Computed values

DFT-r2SCAN predicts that Co-site Ni (site 1 of 7) in Cu$_{2}$Ag$_{5}$Co$_{7}$ (space group No. 156) (x_Ni = 14.3%) has a unit-cell parameter a of 2.670 Å, a unit-cell edge length c of 30.30 Å, a mean dopant-site bond length (CN = 12) of 2.633 Å and a per-atom volume change ΔV/V$_{0}$ of 0.003 %.
PET-OMat-S (machine-learned potential) gives the (10$\bar{1}$1) surface of Al$_{4}$Co$_{3}$ (space group No. 166) (10.2 Å thick) a surface energy of 2.03 J/m^2.
DFT-PBEsol gives AlCu$_{3}$ (space group No. 156) an average DOS within approximately ±0.2 eV of the Fermi level of 0.320 states/eV per atom.
DFT-r2SCAN predicts that a neutral N vacancy defect (site 2 of 3) in CrTi$_{2}$N$_{3}$ (space group No. 164) (48 atoms per supercell, pure elements as reference) has a ΔE$_{f}$ of 2.57 eV.